(001)-oriented Ca₅Pt₂ surface [No. 15], slab thickness = 3.7 Å
functional: r2SCAN+SOC
DOS within ~0.2 eV of E_F: 0.459 states/eV per atom

Cd3Zn2Se4Te [R3m], neutral Zn vacancy (next to 3 Se and 1 Te), 40-atom cell, from the pure elements
functional: LAK
remark: doubtful: it includes the strain energy of another functional's geometry
E_form: 2.64 eV